| Compound | Symmetry | Case | Theory | Remark | Result |
|---|---|---|---|---|---|
| La₄NiPt₃Si₄ | C2 | at 1 GPa | r2SCAN | - | longest center-to-vertex distance in the Pt coordination polyhedron 2.479 angstrom; ΔV/V0 -0.904 % |
| MoPt2-type WPt₂ | - | - | r2SCAN | - | longest center-to-vertex distance in the Pt coordination polyhedron 2.813 angstrom |
| Ru₂PtNi | Cmmm | +2.4% isotropic strain within the (100) plane | r2SCAN | - | longest center-to-vertex distance in the Pt coordination polyhedron 2.719 angstrom; ε⊥ (normal to the (100) plane) -2.083 % |
| MnP-type platinum monogermanide | Pnma | +3% isotropic strain within the (001) plane | r2SCAN | - | longest center-to-vertex distance in the Pt coordination polyhedron 3.050 angstrom; ε⊥ (normal to the (001) plane) -2.934 % |
| MgMnPt₂ | Pmmm | at 3 GPa | r2SCAN | - | longest center-to-vertex distance in the Pt coordination polyhedron 2.919 angstrom; ΔV/V0 -1.839 % |
| Nb₂PtAl₃ | Cmmm | +2% isotropic strain within the (001) plane | r2SCAN | - | longest center-to-vertex distance in the Pt coordination polyhedron 2.952 angstrom; ε⊥ (normal to the (001) plane) -2.462 % |
| PtBiTe | Pmn2₁ | +0.8% uniaxial deformation along [001] | r2SCAN | - | longest center-to-vertex distance in the Pt coordination polyhedron 2.798 angstrom; mean lateral strain ε_lat -0.272 % |
| ZrSc₂Pt₃Pd₃In₃ | Imm2 | - | r2SCAN | - | longest center-to-vertex distance in the Pt coordination polyhedron 2.857 angstrom |
| TiIrRhPt | Pmmm | -1.5% uniaxial deformation along [100] | r2SCAN | - | longest center-to-vertex distance in the Pt coordination polyhedron 2.759 angstrom; mean lateral strain ε_lat 0.497 % |
| PtPdSe₄ | C2/m | +0.75% isotropic strain within the (100) plane | r2SCAN+D3(BJ) | - | longest center-to-vertex distance in the Pt coordination polyhedron 2.520 angstrom; ε⊥ (normal to the (100) plane) -1.169 % |
| MoPt | Pmma | -0.8% isotropic strain within the (010) plane | r2SCAN | - | longest center-to-vertex distance in the Pt coordination polyhedron 2.820 angstrom; ε⊥ (normal to the (010) plane) 0.501 % |
| TiPt4Al | Cmmm | +2% biaxial strain in the (001) plane | r2SCAN | - | longest center-to-vertex distance in the Pt coordination polyhedron 3.086 angstrom; ε⊥ (normal to the (001) plane) -2.787 % |
| Pt₄AgTiCu₄ | Pmmm | -3% isotropic strain within the (100) plane | r2SCAN | - | longest center-to-vertex distance in the Pt coordination polyhedron 2.951 angstrom; ε⊥ (normal to the (100) plane) 4.575 % |
| orthorhombic platinum silicide | Pnma | -1.5% isotropic strain within the (100) plane | PBEsol | - | longest center-to-vertex distance in the Pt coordination polyhedron 2.915 angstrom; ε⊥ (normal to the (100) plane) 1.538 % |
| RhPt₅ | Cmmm | -3% isotropic strain within the (010) plane | r2SCAN | - | longest center-to-vertex distance in the Pt coordination polyhedron 2.823 angstrom; ε⊥ (normal to the (010) plane) 3.966 % |
| HfTa₂Pt₂S₁₀ | C2/m | +0.75% isotropic strain within the (100) plane | r2SCAN+D3(BJ) | - | longest center-to-vertex distance in the Pt coordination polyhedron 2.413 angstrom; ε⊥ (normal to the (100) plane) -0.573 % |
| Ti₂Pt₂Ni₂InAl | P4̄m2 | at 9 GPa | r2SCAN | doubtful: two programs disagree under PBEsol | longest center-to-vertex distance in the Pt coordination polyhedron 2.949 angstrom |
| CaPtPb₂O₆ | Cmmm | +4.5% uniaxial deformation along [100] | r2SCAN | - | longest center-to-vertex distance in the Pt coordination polyhedron 2.003 angstrom; mean lateral strain ε_lat -1.319 % |